Simulation summary

When Ag substituting for Pd (site 3 of 3) in Y3Pd2Cu [P-3m1] (1 in 12) is calculated with DFT-r2SCAN, the ΔE<sub>sub</sub> is 1.19 eV.
We ran WC on a Sr<sub>Y</sub> center in fergusonite NbYO<sub>4</sub> (1 in every 8 substituted) (remark: doubtful: it includes the strain energy of another functional's geometry) and found that its ΔE<sub>sub</sub> is 4.33 eV.
When Zn substituting for Pd (11-fold site) in Pd5AuAs [P4/mmm] (1 in 20) is calculated with DFT-r2SCAN, the ΔE<sub>sub</sub> is -0.24 eV.
We ran DFT-r2SCAN on a Ga<sub>Hf</sub> center in Heusler AlNi<sub>2</sub>Hf [Fm-3m] (1 in every 8 substituted) and found that its ΔE<sub>sub</sub> is 1.04 eV.
We ran DFT-PBEsol on a B-on-Zn substitution (site 2 of 2) in CdZn2Te3 [C2221] (1 in 8) (remark: doubtful: it relaxed to a cell whose proportions differ from the given one's by over 8%) and found that its ΔE<sub>sub</sub> is 3.24 eV.
We ran DFT-PBEsol on a Fe<sub>V</sub> center in V<sub>3</sub>Te [Pm-3n] (1 in every 24 substituted) and found that its ΔE<sub>sub</sub> is 0.95 eV.
When a Ga<sub>Ge</sub> center (next to 2 C and 2 Ge) in Ge<sub>4</sub>SiC [I-4m2] (1 in every 20 substituted) is calculated with DFT-r2SCAN, the ΔE<sub>sub</sub> is -0.31 eV.
We ran DFT-HSE06 on Pb substituting for In (9-fold site) in AgIn5 [I4/mcm] (1 in 20) (remark: doubtful) and found that its ΔE<sub>sub</sub> is 0.20 eV.